formula & symmetry & case & method & remark & result \\
\hline
gamma-PbGe$_{4}$O$_{9}$ & - & [100] axis strained uniaxially by +3.6% & evGW0@PBEsol & - & calculated direct band gap 5.491 eV \\
Mo$_{2}$Ir$_{3}$Co$_{3}$ & Pm, No. 6 & - & MS2 & - & net spin moment 0.44 μ_B/atom \\
SrLaAgSTe$_{2}$ & Cmcm, No. 63 & - & PET-OMAD-S (machine-learned potential) & - & formation enthalpy -1.37 eV/atom \\
MnFe$_{2}$PtPd$_{2}$ & P2/m, No. 10 & - & GAM & not the ground state & net spin moment 1.87 μ_B/atom \\
MgCdHg$_{2}$S$_{4}$ & Pmm2, No. 25 & - & B3LYP & - & calculated direct band gap 1.940 eV \\
Ag$_{3}$AuS$_{2}$ & R32, No. 155 & - & MACE-MPA-0 (machine-learned potential) & - & C44 0.98 GPa; ν$_{H}$ 0.462 \\
wolframite-type InVO$_{4}$ & - & - & HLE17 & - & reciprocal of the direction-averaged inverse hole effective mass 1.409 m₀ \\
NaAlSiS4 & I-4 & - & SevenNet-l3i5 (machine-learned potential) & - & formation enthalpy -0.99 eV/atom \\
BaCa$_{2}$AlO$_{4}$F & I4/mcm, No. 140 & - & DFT-PBEsol & - & formation enthalpy -3.22 eV/atom \\
CaMgZn$_{2}$Se$_{4}$ & Imm2, No. 44 & - & DFT (LDA) & doubtful: it includes the strain energy of another functional's geometry & formation enthalpy -0.97 eV/atom \\
ordered Ga$_{2}$Se$_{0.5}$Te$_{2.5}$ & Imm2, No. 44 & - & DFT (r2SCAN) & - & volume per atom 25.9 Å³ per atom \\
Cs$_{2}$RbTl$_{3}$I$_{6}$ & C2/m, No. 12 & - & DD-r2SCANH & - & calculated direct band gap 4.863 eV \\